DFT results

Crystal; Space group; System; Theory; Result; experiment
half-Heusler HfRhSb; F4̄3m; -; r2SCAN meta-GGA; "rigidity modulus 71 GPa; E 184 GPa"; -
orthorhombic Ag₄Ba₄K₂Li₂Po₃Te₉; Pmm2; wavelength: 633, thickness: 10; r2SCAN meta-GGA; "a* (redness/greenness) 34; b* -3; metric chroma (C*) 34; α_sol (flat surface) 52 %; visible light transmittance of a film 10 nm thick 88 %; spectral width of the hyperbolic region 1.71 eV"; -
cubic Mg₄PdRh; F4̄3m; -; r2SCAN meta-GGA; volume 18 Å^3/atom; -
GeVO3; R-3; -; r2SCAN+U; total magnetic moment per atom 0.0 Bohr magnetons per atom; -
rhombohedral LaNiO₃; R3̄c; -; r2SCAN meta-GGA; "D_calc 7.23 g/cm3; cohesive energy (E_coh) 5.89 eV atom⁻¹; DOS at EF 0.12 per eV per atom"; density = 7.219 g/cm³ (rhombohedral)
trigonal InSb₇Sn₄; P3m1; -; r2SCAN+rVV10; E_f 0.0 eV atom⁻¹; -
tetragonal Hg₂SiTe₄; I4̄; -; r2SCAN+rVV10; total magnetic moment per atom 0.0 Bohr magnetons per atom; -
monoclinic CoNi₄W₂; C2/m; -; r2SCAN meta-GGA; calculated band gap 0.0 eV; -
triclinic Cu₃In₆Li₃S₁₄Sn₂; P1; -; HSE06 hybrid DFT; calculated minimum vertical gap between the valence and conduction bands 2.01 eV; -
monoclinic ordered Sr₀.₅Ca₀.₅O₂; C2; -; r2SCAN meta-GGA; volume 14 Å^3/atom; -
monoclinic AgNpO₄; P2₁/c; -; r2SCAN meta-GGA; volume 14 Å^3/atom; -
orthorhombic Ag₃Ge₄P₆Sn; Fmm2; -; r2SCAN meta-GGA; E_f -0.1 eV atom⁻¹; -
Hf3Ti2B8N; P-6m2; -; r2SCAN meta-GGA; "rigidity modulus 239 GPa; E 547 GPa"; -
tetragonal Ag₂CoS₄Sn; I4̄; -; HSE06 hybrid DFT; calculated band gap 1.8 eV; -
Ag2HgSiTe4; I-42m; -; r2SCAN+rVV10; bulk modulus B 48 GPa; -
(112̄0)-oriented rhombohedral BaF₆Pb surface; R3̄; -; r2SCAN meta-GGA; ionisation energy 9.7 eV; -